1. tetragonal tungsten nickel antimonide W5Ni4Sb4 (I4/m): DFT (PBE) E_f 0.32 eV per atom